First-principles data

Formula & Space group & System & Method & Remark & Result \\
\hline
anti-CdCl2-type Cs$_2$O & No. 166 & - & revPBE+D3(BJ) & - & hole mass (harmonic mean over directions) 2.463 m_e \\
GeP & - & free-standing 2D crystal, in-plane strain: +0.5%, biaxial & GLLB-SC & - & hole mass (harmonic mean over directions) 0.936 m_e \\
perovskite KZnF$_3$ & - & +2% strain applied along the [001] axis & PBE+D3 & doubtful & hole mass (harmonic mean over directions) 1.115 m_e \\
ScGe$_2$SbS$_5$ & No. 156 & - & DFT-PBE & - & hole mass (harmonic mean over directions) 1.248 m_e \\
ordered Hg$_{0.125}$Mg$_{0.875}$Te & No. 6 & - & r²SCAN+D4 & - & hole mass (harmonic mean over directions) 0.440 m_e \\
Zn$_4$STe$_2$Se & No. 25 & - & DFT (r2SCAN) & - & hole mass (harmonic mean over directions) 0.265 m_e \\
ordered AlP$_{0.875}$As$_{0.125}$ & No. 8 & - & rSCAN & - & hole mass (harmonic mean over directions) 0.324 m_e \\
Ca$_2$PI & No. 166 & +2.4% strain applied along the [11-20] axis & PBE+D3(BJ) & - & hole mass (harmonic mean over directions) 0.657 m_e; energy relative to the unstrained cell 3.340 meV/atom; uniaxial stress, positive in tension 1.554 GPa \\